Simulation summary

Crystal & Symmetry & System & Method & Remark & Formation energy per atom [eV/atom] \\
\hline
PbSnSTe & R3m & - & GGA-PBE & - & -0.4 \\
Na4TeSeO6 & P3 & - & GGA-PBE & doubtful: it includes the strain energy of another functional's geometry & -1.4 \\
ScBiSb2Se2Te4 & - & sheet & WC & doubtful: it includes the strain energy of another functional's geometry & -0.5 \\
Ga$_2$AlNAs$_2$ & Imm2 & - & r²SCAN+D3(BJ) & doubtful: it includes the strain energy of another functional's geometry & -0.4 \\
HfZrP$_2$ICl & - & sheet & MACE-MPA-0+D3(BJ) (machine-learned potential) & - & -1.0 \\
Ge₃SSeTe & Cm & - & MACE-MPA-0 (machine-learned potential) & - & -0.2 \\
SnSiGe2 & Cm & - & DFT-LDA & - & 0.0 \\
Hf3Zr3N4 & Cm & - & PW91 & - & -1.6 \\
Ga$_4$ScAl$_3$O$_{12}$ & P1 & - & GGA-PBEsol & - & -2.5 \\
GaAlSe$_3$ & R3c & - & GGA-PBEsol & doubtful: it includes the strain energy of another functional's geometry & -0.7 \\
ordered Zn$_{0.25}$Cd$_{0.75}$O & Pm$\bar{3}$m & - & GGA-PBE & - & -1.0 \\
4Hb-TaSe2 & P63/mmc & sheet, 1 layer & PBE+D3(BJ) & - & -0.7 \\